Calculated properties

AuCrO$_{2}$ (space group No. 166) was studied in r²SCAN+U shifted to the HSE06 gap, where its refractive index at 589 nm (across c) equals 3.35 and its refractive index at 589 nm (along c) equals 2.73.
Within DFT (r2SCAN), CaCrTeO$_{6}$ (space group No. 163) is found to have a mean spins with what they induce (Cr) of 1.98 μB.
Within DFT (r2SCAN), PdAgZn14 (space group P4/mmm) is found to have a field gradient Vzz (Pd) of -1.17 ×10²¹ V/m², a field gradient's asymmetry (Pd) of 0.00, a quadrupole coupling size (Pd) of 18.7 MHz, a highest NQR line (Pd) of 5.60 MHz, a field gradient Vzz (Ag) of -1.09 ×10²¹ V/m² and a field gradient's asymmetry (Ag) of 0.00.
Within DFT (r2SCAN), TaPd$_{5}$Al$_{2}$ (space group No. 139) (remark: metallic, and in good metals electrons carry most of the heat) is found to have a bulk over shear modulus of 2.65, a longitudinal sound speed of 5.23 km/s, a transverse sound speed of 2.62 km/s, a mean sound speed of 2.94 km/s, a Debye temperature of 358 K and a minimum lattice thermal conductivity of 0.97 W/(m K).